Computed values

formula, system, method, result
[Al(C3H3O4)(H2O)4]²⁺(aq), "octahedral, singlet, ligand bound by 2 carboxyl O, protonated at carboxyl O; ligand, in any protonation state: malonate", ωB97M-V/SMD//B3LYP-D4 with no outer waters, "ε_HOMO -10.768 eV; LUMO energy level (E_LUMO, potentially a diffuse state) 0.314 eV; Gibbs energy of solvation in a continuum solvent -1015.7 kJ/mol; total dipole moment (COM origin) 21.80 D"
monocation [Fe(S2O3)(H2O)5]⁺ in water solution, "octahedral, sextet, ligand bound by 1 S; ligand, in any protonation state: thiosulfate", ωB97M-V/SMD//B3LYP-D4 with no outer waters, "ε_HOMO -9.613 eV; LUMO energy level (E_LUMO, potentially a diffuse state) -2.274 eV; Gibbs energy of solvation in a continuum solvent -489.4 kJ/mol; total dipole moment (COM origin) 32.10 D"
aqueous [Ta(H2P2O7)(OH)3(H2O)], "distorted octahedral, singlet, ligand bound by 2 phosphoryl O, protonated at phosphoryl O ×2; ligand, in any protonation state: pyrophosphate", ωB97M-V/SMD//B3LYP-D4 with no outer waters, "ε_HOMO -11.200 eV; LUMO energy level (E_LUMO, potentially a diffuse state) 0.581 eV; Gibbs energy of solvation in a continuum solvent -177.5 kJ/mol; total dipole moment 10.86 D"
aqueous [Ru(C3H6NO2)(H2O)4]²⁺, "octahedral, doublet, ligand bound by 1 amine N and 1 carboxyl O; ligand, in any protonation state: L-alaninate", ωB97M-V/SMD//B3LYP-D4 with no outer waters, "ε_HOMO -9.956 eV; LUMO energy level (E_LUMO, potentially a diffuse state) -1.316 eV; Gibbs energy of solvation in a continuum solvent -1021.0 kJ/mol; total dipole moment (COM origin) 20.92 D"
aqueous [AsO4]³⁻, "tetrahedral, singlet", ωB97M-V/SMD//B3LYP-D4 with no outer waters, "ε_HOMO -8.767 eV; LUMO energy level (E_LUMO, potentially a diffuse state) 1.217 eV; Gibbs energy of solvation in a continuum solvent -2113.0 kJ/mol; total dipole moment (COM origin) 0.01 D"
aqueous [GeCl4(OH)(H2O)]⁻, "octahedral, singlet", ωB97M-V/SMD//B3LYP-D4 with no outer waters, "ε_HOMO -9.898 eV; LUMO energy level (E_LUMO, potentially a diffuse state) -0.025 eV; Gibbs energy of solvation in a continuum solvent -234.2 kJ/mol; total dipole moment (COM origin) 6.53 D"
[Ta(O2)2(OH)(H2O)3] in aqueous solution, "distorted dodecahedral, singlet, ligand bound by 4 O; ligand, in any protonation state: peroxide", ωB97M-V/SMD//B3LYP-D4 with no outer waters, "ε_HOMO -8.988 eV; LUMO energy level (E_LUMO, potentially a diffuse state) 0.676 eV; Gibbs energy of solvation in a continuum solvent -256.4 kJ/mol; total dipole moment 17.34 D"
[Ni(C3H4N2)(H2O)5]²⁺(aq), "octahedral, triplet, ligand bound by 1 ring N, protonated at ring N; ligand, in any protonation state: pyrazole", ωB97M-V/SMD//B3LYP-D4 with no outer waters, "ε_HOMO -9.819 eV; LUMO energy level (E_LUMO, potentially a diffuse state) 0.371 eV; Gibbs energy of solvation in a continuum solvent -855.2 kJ/mol; total dipole moment (COM origin) 11.96 D"
[Cu(HO2)2(H2O)3] in aqueous solution, "square pyramidal, doublet, ligand bound by 2 O, protonated at O ×2; ligand, in any protonation state: peroxide", ωB97M-V/SMD//B3LYP-D4 with no outer waters, "ε_HOMO -8.965 eV; LUMO energy level (E_LUMO, potentially a diffuse state) -0.037 eV; Gibbs energy of solvation in a continuum solvent -187.6 kJ/mol; total dipole moment 14.61 D"
[Ru(C3H5O3)(H2O)4]²⁺(aq), "octahedral, doublet, ligand bound by 1 alcohol OH and 1 carboxyl O, protonated at coordinated alcohol O; ligand, in any protonation state: L-lactate", ωB97M-V/SMD//B3LYP-D4 with no outer waters, "ε_HOMO -10.199 eV; LUMO energy level (E_LUMO, potentially a diffuse state) -1.491 eV; Gibbs energy of solvation in a continuum solvent -1022.9 kJ/mol; total dipole moment (COM origin) 20.23 D"
[Ce(C6H4O2)(OH)(H2O)4] in aqueous solution, "distorted pentagonal bipyramidal, doublet, ligand bound by 2 phenolic O; ligand, in any protonation state: catecholate", ωB97M-V/SMD//B3LYP-D4 with no outer waters, "ε_HOMO -7.169 eV; LUMO energy level (E_LUMO, potentially a diffuse state) 0.424 eV; Gibbs energy of solvation in a continuum solvent -255.2 kJ/mol; total dipole moment 18.12 D"
monocation [Ga(C4H2O4)(H2O)4]⁺ in water solution, "octahedral, singlet, ligand bound by 2 carboxyl O; ligand, in any protonation state: maleate", ωB97M-V/SMD//B3LYP-D4 with no outer waters, "ε_HOMO -10.193 eV; LUMO energy level (E_LUMO, potentially a diffuse state) 0.338 eV; Gibbs energy of solvation in a continuum solvent -523.5 kJ/mol; total dipole moment (COM origin) 23.68 D"
aqueous [Rh(OH)(H2O)5]²⁺, "octahedral, singlet", ωB97M-V/SMD//B3LYP-D4 with no outer waters, "ε_HOMO -10.168 eV; LUMO energy level (E_LUMO, potentially a diffuse state) -0.244 eV; Gibbs energy of solvation in a continuum solvent -970.5 kJ/mol; total dipole moment (COM origin) 4.64 D"
aqueous-phase C7H4NO4⁻, "singlet, protonated at ring N; ligand, in any protonation state: dipicolinate", ωB97M-V/SMD//B3LYP-D4 with no outer waters, "ε_HOMO -10.131 eV; LUMO energy level (E_LUMO, potentially a diffuse state) -0.281 eV; Gibbs energy of solvation in a continuum solvent -284.8 kJ/mol; total dipole moment (COM origin) 12.45 D"
aqueous NH2O⁻, "singlet; ligand, in any protonation state: hydroxylamine", ωB97M-V/SMD//B3LYP-D4 with no outer waters, "ε_HOMO -7.230 eV; LUMO energy level (E_LUMO, potentially a diffuse state) 1.944 eV; Gibbs energy of solvation in a continuum solvent -354.1 kJ/mol; total dipole moment (COM origin) 4.54 D"
aqueous [Ru(H2O)6]²⁺, "octahedral, singlet", ωB97M-V/SMD//B3LYP-D4 with no outer waters, "ε_HOMO -8.436 eV; LUMO energy level (E_LUMO, potentially a diffuse state) 0.302 eV; Gibbs energy of solvation in a continuum solvent -910.0 kJ/mol; total dipole moment (COM origin) 0.05 D"